First-principles data

Task: estimate the HSE06 on r2SCAN geometries result for S_Ge at the perfect screw dislocation in cubic Ge [Fd-3m] (Burgers vector 1/2⟨110⟩, line along ⟨110⟩, core structure: glide set, reconstructed with a double period, one defect per 16.1 Å of line) (remark: the same calculation in r2SCAN missed its lab check in Si; the clean core has a lower form, which was corrected for; an electronic state is unsure).
Answer: dislocation binding energy (positive = attractive), EF at 48% of the gap above the VBM, charge 0 at the core and +1 in the bulk 1.60 eV and segregation energy to the dislocation for charge state 0, sign chosen so that positive means attraction 1.67 eV

Q: What does PBEsol ΔSCF on r2SCAN+rVV10 geometries give for a Cl atom (bonded to Ti; one of 4 alike) of intact adsorbed TiCl4 on (OH + H)/AlN(10-10) (one Al-OH bond per top Al, one N-H bond per top N) (at a coverage of 1.08/nm²) (remark: not checked against measurements; the surface is metastable, as it has a lower form)?
A: The Cl 2p3/2 binding energy minus that of Cl bonded to Ti in gaseous TiCl4 is -3.03 eV.